Calculated properties

formula	space group	functional	result
Ga2RuO5	Pc	r2SCAN	formation energy -1.71 eV/atom
InI2	Pnna	HSEsol	net magnetic moment 0.00 μB/atom
BiMg2Se3F	P2_1/m	r2SCAN+rVV10	volume 24.9 Å³/atom
DyV2O4	Fddd	r2SCAN+U	shear modulus 76 GPa; Young's modulus 200 GPa
FeCo8Ir3B4	Pm	r2SCAN	shear modulus 103 GPa; Young's modulus 274 GPa
CrF4	C2/c	r2SCAN+U+rVV10	largest atomic moment 1.55 μB; magnetisation 0.00 T; lead of parallel spins over the best other order -2.8 meV per magnetic atom
Ba2TiO4	I4/mmm	HSE06	computed band gap 3.29 eV
MnGaSi	Pmma	r2SCAN	density 6.05 g/cm³; energy above competing phases 58 meV/atom; cohesive energy 3.75 eV/atom; states at Fermi level 0.31 per eV per atom